Computed values

1. CdHgZnS3 (space group #4), substitutional Ag on the Hg site, 1 in 6: DFT-PBEsol energy of substitution 0.96 eV
2. SnS2 (space group #141), substitutional Re on the Sn site, 1 in 8: DFT-PBEsol energy of substitution 0.81 eV
3. MnCo2Al (space group #225), substitutional Ru on the Co site, 1 in 16: DFT-PBEsol energy of substitution 0.23 eV
4. Au7Al5 (space group C2/m), Pd substituting for Au (next to 4 Al and 9 Au), 1 in 21: PET-OMAD-S (machine-learned potential) energy of substitution -0.87 eV
5. Ti2InN (space group #166), substitutional Sn on the In site, 1 in 7: DFT-HSE06 energy of substitution 0.19 eV
6. 1T-TiSe2, substitutional Sc on the Ti site, 1 in 9: rev-vdW-DF2 energy of substitution -0.60 eV
7. AuSnAs (space group #156), substitutional Al on the Sn site, 1 in 9: BEEF-vdW (remark: doubtful: it includes the strain energy of another functional's geometry) energy of substitution -0.25 eV
8. VSe (space group P63/mmc), Rh substituting for V, 1 in 18: DFT-r2SCAN (remark: not the ground state) energy of substitution 1.19 eV
9. Ba3Ta2O7 (space group I4/mmm), Y substituting for Ta, 1 in 4: DFT-r2SCAN energy of substitution -2.92 eV
10. Ti3Ag2 (space group I4/mmm), Zn substituting for Ag, 1 in 18: PET-OMAD-S (machine-learned potential) energy of substitution -0.24 eV
11. V3W5 (space group Im-3m), Nb substituting for W (next to 6 V and 2 W), 1 in 20: DFT-PBEsol energy of substitution 0.25 eV
12. Zr4CN3 (space group #123), substitutional Ge on the C site, 1 in 4: DFT-r2SCAN energy of substitution 4.14 eV